Computed values

When the (100) surface plane of Sr<sub>2</sub>In<sub>3</sub>Bi<sub>2</sub> [C2/m, no. 12] (t<sub>film</sub> = 11.2 Å) is calculated with GGA-PBEsol, the DOS within ~0.2 eV of E<sub>F</sub> is 0.523 states/eV per atom.